Computed values

Formula	Case	Theory	Remark	Log10 of the equilibrium fractional coverage by the intact molecule, ignoring reactions (250 °C)
a-SiO₂ with an OH site density of 4.1 sites/nm²	HfCl4 adsorbed on a full inhibitor layer of dichlorodimethylsilane (bound by SiMe2Cl2 + H* → SiC2H6Cl* + HCl; 2.8 per nm²), 1.45 nm² slab cell, gas phase at 10 Pa	transition-state theory on ωB97M-V//r²SCAN+rVV10	not checked against measurements; one patch of a glass that a learned potential made; the slab has a lower form; with estimated vibrations	-7.9
amorphous Si₃N₄ with 4.3 NH₂ and 4.3 NH per 100 Å² of surface	(benzene)(1,3-cyclohexadiene)ruthenium adsorbed on a full inhibitor layer of acetic acid (bound by AcOH + NH2* → C2H3O2* + NH3; 4.3 per nm²), less one molecule per cell,, 1.16 nm² slab cell, gas phase at 10 Pa	transition-state theory on r²SCAN+rVV10	not checked against measurements; one patch of a glass that a learned potential made; the slab has a lower form; with estimated vibrations	-6.5